Computed values

crystal; space group; system; theory; result
BiI2O2Y; P4mm; 2D form, 2L; HSE06+D3; cleavage energy 0.19 J m-2
Ba2CuGe3; Fmmm; neutral Ba vacancy (next to 4 Cu and 8 Ge), 24-atom cell; DFT (PBEsol); density of states N(E) averaged over approximately EF ± 0.4 eV 0.430 states/eV per atom
MoTa3W; C2/m; -; DFT (PBEsol); formation energy -0.13 eV/atom
PrTeCl; P4/nmm; -; PBEsol+U; magnetic moment per atom 0.67 μB per atom